Formula & Space group & Case & Functional & Remark & Result \\
\hline
Mg-Ag-Zn compound Mg3Ag2Zn & Cmmm & - & AM05 & doubtful: it includes the strain energy of another functional's geometry & ΔHf -0.18 eV atom⁻¹ \\
copper magnesium aluminum telluride (CuMg2AlTe4) & I-42m & - & MACE-MPA-0 (machine-learned potential) & - & ΔHf -0.62 eV atom⁻¹ \\
cesium lithium sulfide (CsLiS) & P4/nmm & - & DFT-PBEsol & - & volume per atom 24.9 Å³ per atom \\
Ba2HFI2 & P-4m2 & uniaxially strained by +1.6% along [110], zero transverse strain & DD-r2SCANH & - & computed band gap 5.67 eV \\
Zn2SnGePAs3 & P1 & - & MACE-MPA-0 (machine-learned potential) & - & S-wave velocity of the polycrystalline material 2.363 km s⁻¹; Debye temperature ΘD from the average sound velocity 272.6 K \\
CuAl3Sb2Te2 & P-4m2 & - & HISS & - & computed band gap 1.96 eV \\
Ag-La-Pt compound AgLaPt & P4/nmm & - & MS-PBEl & doubtful: it includes the strain energy of another functional's geometry & ΔHf -0.77 eV atom⁻¹ \\
Mg4BiAsN6 & Cm & cell parameters taken from Mg4BiSbN6 & DFT-PBEsol & without LO-TO splitting & highest optical phonon frequency at Γ 720 cm-1 \\